Computed values

DFT-r2SCAN gives LaCoN3 [C2/m, No. 12] a formation enthalpy of -0.61 eV atom⁻¹.

DFT-HSE06 predicts that ordered Mg0.5Cd0.5O [Pmc2_1, No. 26] has a formation enthalpy of -1.85 eV atom⁻¹.

DFT-r2SCAN predicts that Sr4Rh3C5 [C2/m, No. 12] has a formation enthalpy of -0.25 eV atom⁻¹.

DFT-r2SCAN predicts that NdCu2Ge2 [I4/mmm] has a formation enthalpy of -0.59 eV atom⁻¹.

DFT-r2SCAN predicts that Ca3Bi4 [Fdd2, No. 43] has a formation enthalpy of -0.79 eV atom⁻¹.

DFT-r2SCAN gives TiCrC2 [R-3m, No. 166] a formation enthalpy of -0.42 eV atom⁻¹.

DFT-r2SCAN gives HfTa2AlC2 [P6_3/mmc, No. 194] a formation enthalpy of -0.77 eV atom⁻¹.

r2SCAN+U gives Li3FeV4O12 [C2] a formation enthalpy of -2.33 eV atom⁻¹.

DFT-r2SCAN gives Ag2HgSnTe2S2 [C2, No. 5] a formation enthalpy of -0.23 eV atom⁻¹.

DFT-r2SCAN predicts that In2HfO5 [Pnma, No. 62] has a formation enthalpy of -2.47 eV atom⁻¹.

r2SCAN+rVV10 predicts that Sr4As2O [I4/mmm, No. 139] has a formation enthalpy of -1.88 eV atom⁻¹.

r2SCANh predicts that ordered Hg0.5Cd0.5Te0.5Se0.5 [R3m, No. 160] has a formation enthalpy of -0.48 eV atom⁻¹.

r2SCANh gives Cs2Ti5O11 [C2/m, No. 12] a formation enthalpy of -3.17 eV atom⁻¹.

DFT-r2SCAN gives BaIn2Ge2 [P-3m1] a formation enthalpy of -0.45 eV atom⁻¹.

DFT-r2SCAN predicts that Sc2HfSe4 [Cmmm, No. 65] has a formation enthalpy of -1.77 eV atom⁻¹.

DFT-r2SCAN predicts that HfIn [R-3m, No. 166] has a formation enthalpy of -0.12 eV atom⁻¹.